DFT results

crystal & symmetry & theory & result \\
\hline
La2Cu3Ga4Sn & P-4m2 & r²SCAN & minimum copper–gallium bond distance d_min 2.40 angstrom; minimum gallium–tin bond distance d_min 2.69 angstrom; minimum lanthanum–gallium bond distance d_min 3.25 angstrom \\
triclinic C₈H₂₈Cu₂N₁₂O₆S₆ & No. 2 & r2SCAN+rVV10 & minimum oxygen–hydrogen bond distance d_min 0.97 angstrom; minimum nitrogen–hydrogen bond distance d_min 1.01 angstrom; minimum carbon–oxygen bond distance d_min 1.24 angstrom; minimum carbon–nitrogen bond distance d_min 1.32 angstrom; minimum carbon–sulfur bond distance d_min 1.73 angstrom; minimum copper–sulfur bond distance d_min 2.29 angstrom \\
tetragonal (NH₄)₂CuBr₄·2H₂O & No. 136 & r2SCAN+rVV10 & minimum hydrogen–oxygen bond distance d_min 0.98 angstrom; minimum nitrogen–hydrogen bond distance d_min 1.03 angstrom; minimum copper–oxygen bond distance d_min 1.94 angstrom; minimum hydrogen–bromine bond distance d_min 2.30 angstrom; minimum copper–bromine bond distance d_min 2.42 angstrom \\
Y4CoBi & C2/c & r²SCAN & minimum yttrium–cobalt bond distance d_min 2.84 angstrom; minimum yttrium–bismuth bond distance d_min 3.22 angstrom \\
orthorhombic LaRh & No. 62 & r²SCAN & minimum lanthanum–rhodium bond distance d_min 2.90 angstrom \\
ThCo3 & R-3m & r²SCAN & d_NN(Co–Co) 2.43 angstrom; minimum thorium–cobalt bond distance d_min 2.84 angstrom \\
tetragonal Bi₂ZnO₄ & No. 135 & r²SCAN & minimum bismuth–oxygen bond distance d_min 2.07 angstrom; minimum zinc–oxygen bond distance d_min 2.11 angstrom \\
La4CoAl & P21/m & r²SCAN & minimum lanthanum–cobalt bond distance d_min 2.49 angstrom; minimum lanthanum–aluminum bond distance d_min 3.19 angstrom \\
tetragonal VPd₁₂Au₃ & No. 123 & r²SCAN & d_NN(Pd–Pd) 2.70 angstrom; minimum vanadium–palladium bond distance d_min 2.70 angstrom; minimum palladium–gold bond distance d_min 2.78 angstrom \\
monoclinic Sc₆GeSi₂Se₃ & No. 12 & r²SCAN & minimum scandium–silicon bond distance d_min 2.69 angstrom; minimum scandium–germanium bond distance d_min 2.70 angstrom; minimum scandium–selenium bond distance d_min 2.79 angstrom \\
monoclinic Ag₆Se₂S & No. 15 & r²SCAN & minimum silver–sulfur bond distance d_min 2.40 angstrom; minimum silver–selenium bond distance d_min 2.53 angstrom \\
orthorhombic TeS₇Br₂ & No. 62 & r2SCAN+rVV10 & d_NN(S–S) 2.01 angstrom; minimum tellurium–sulfur bond distance d_min 2.50 angstrom; minimum tellurium–bromine bond distance d_min 2.58 angstrom \\